Computed values

ωB97M-V//PBE0-D3(BJ) in PySCF gives the gas-phase reaction SeHBr → SeH + Br a BDE at 298 K of 199.6 kJ/mol.
ωB97M-V//PBE0-D3(BJ) gives the gas-phase reaction ReCl3 → ReCl2 + Cl (remark: a ground state's spin is unsure) a BDE at 298 K of 316.8 kJ/mol, a ΔG_rxn at 298 K and 1 bar of 285 kJ/mol, a ΔG_rxn at 500 K and 1 bar of 263 kJ/mol and a ΔG_rxn at 700 K and 1 bar of 241 kJ/mol.
ωB97M(2)//PBE0-D3(BJ) gives the gas-phase reaction Nb(iBu)F4 → NbF4 + iBu (remark: not checked against measurements) a BDE at 298 K of 228.5 kJ/mol.
r2SCAN-D4//PBE0-D3(BJ) gives the gas-phase reaction Rh(MeCp)(cod) → Rh(MeCp) + cod (cod: 1,5-cyclooctadiene) (remark: not checked against measurements) a BDE at 298 K of 385.8 kJ/mol.
ωB97M-V//PBE0-D3(BJ) predicts that the gas-phase reaction LiMe → Li + Me (remark: not checked against measurements) has a BDE at 298 K of 210.8 kJ/mol, a ΔG_rxn at 298 K and 1 bar of 179 kJ/mol, a ΔG_rxn at 500 K and 1 bar of 157 kJ/mol and a ΔG_rxn at 700 K and 1 bar of 135 kJ/mol.
ωB97M-V//PBE0-D3(BJ) gives the gas-phase reaction SbMe2(nPr) → SbMe2 + nPr a BDE at 298 K of 235.1 kJ/mol, a ΔG_rxn at 298 K and 1 bar of 181 kJ/mol, a ΔG_rxn at 500 K and 1 bar of 142 kJ/mol and a ΔG_rxn at 700 K and 1 bar of 104 kJ/mol.
CCSD(T)//PBE0-D3(BJ) gives the gas-phase reaction SbH2(NH2) → SbH2 + NH2 (remark: not checked against measurements) a BDE at 298 K of 251.1 kJ/mol.
ωB97M(2)//PBE0-D3(BJ) gives the gas-phase reaction CHBr3 → CBr3 + H a BDE at 298 K of 393.4 kJ/mol.